Simulation summary

Crystal; Symmetry; Case; Functional; Remark; Result
SiO₂-on-silicon system with (111) substrate orientation; -; "Si atom (bonded to 3 O at 1.62 to 1.66 Å and 1 Si at 2.55 Å; 1.4 Å from the defect's centre; 5.1 Å into the amorphous SiO2 from the interface) at an O vacancy (charge 0; 3.8 Å into the amorphous SiO2 from the interface) in a stack"; r2SCAN ΔSCF on HSE06 geometries; "atoms' shifts narrowly missed their lab check; one small model of the interface; the frozen core made Si's shifts 12% too large in test molecules"; ΔE_B(Si 2p) relative to the same atom in the defect-free system -0.76 eV
diamond cubic Si; Fd-3m; As on Si's site next to S on Si's site, charge +1, atom: Si with 1 S at 2.27 Å and 3 Si at 2.33 to 2.37 Å, 2.3 Å from the defect; r2SCAN ΔSCF; "such values missed their lab check; one k-point can split like atoms by about 0.3 eV; the frozen core may make Si's shifts 10 to 20% too large"; "Si 2p core-level binding energy shift from the defect-free crystal 1.18 eV; initial-state term of ΔE_B(Si 2p) (defective minus perfect crystal) 1.16 eV; final-state contribution to the Si 2p core-level shift relative to the perfect crystal 0.02 eV"
SiO2 on 4H-SiC(1-100); -; "Si atom (bonded to 1 O at 1.66 Å and 3 C at 1.78 to 1.94 Å; 1.8 Å from the defect's centre; 0.1 Å into the 4H-SiC from the interface) at a C dangling bond (backed by three Si) (charge -1; 0.2 Å into the 4H-SiC from the interface) in a stack"; PBEsol ΔSCF on HSE06 geometries; "atoms' shifts narrowly missed their lab check; one small model of the interface; the frozen core made Si's shifts 12% too large in test molecules"; "ΔE_B(Si 2p) relative to the same atom in the defect-free system -1.09 eV; initial-state component of the Si 2p CLS vs. the same atom in the defect-free cell -1.02 eV; contribution of final-state screening to the silicon 2p XPS shift compared with the same atom without the defect -0.07 eV"
SiO₂/Si₀.₇₅Ge₀.₂₅(001) system with the in-plane lattice parameter fixed to that of Si; -; "Si atom (bonded to 3 O at 1.64 to 1.66 Å and 1 Si at 2.51 Å; 1.3 Å from the defect's centre; 3.7 Å into the amorphous SiO2 from the interface) at an O vacancy (charge 0; 4.5 Å into the amorphous SiO2 from the interface) in a stack"; HSE06 ΔSCF; "atoms' shifts narrowly missed their lab check; one small model of the interface; the alloy is an ordered stand-in; the frozen core made Si's shifts 12% too large in test molecules"; ΔE_B(Si 2p) relative to the same atom in the defect-free system -0.55 eV